First-principles data

With DFT-HSE06, we obtain for a mercury substitutional on copper (HgCu) (site 1 of 2) in enargite-type copper selenophosphate (1/12 substitution) (remark: doubtful: it includes the strain energy of another functional's geometry) a substitution energy of 1.48 eV.

Calculations on the neutral titanium self-interstitial (Ti_{i}) in FeTi3S6 [P-31c] (40-atom host supercell, chemical potentials taken from the elemental phases) with DFT-r2SCAN (remark: doubtful) yield a defect formation energy of -2.20 eV.

With MS-PBEl, we obtain for a palladium substitutional on germanium (PdGe) in A15 Mo3Ge (1/8 substitution) a density of states within about 0.4 eV of the Fermi level of 0.493 states/eV per atom.

Calculations on a neutral rhodium-on-zinc antisite (RhZn) in ZnRh2Ba [R3m] (32-atom host supercell, chemical potentials taken from the elemental phases) with DFT-PBEsol yield a defect formation energy of 0.92 eV.

With DFT-HSE06, we obtain for a scandium substitutional on zirconium (ScZr) in zirconium diboride [P-3m1] (1/18 substitution) a density of states within about 0.4 eV of the Fermi level of 0.065 states/eV per atom.

Calculations on Ag substituting for Ti in FeB-type TiSi [Pnma] (1 in 16) with DFT-r2SCAN yield a density of states within about 0.4 eV of the Fermi level of 0.431 states/eV per atom.

With DFT-PBEsol, we obtain for RuNiIr6 [Cmmm] a volume of 13.6 Å³ per atom.

With DFT-PBEsol, we obtain for the (11-20) surface of MnPtAl [P63/mmc] (4.3 Å film) a surface energy of 1.85 J/m².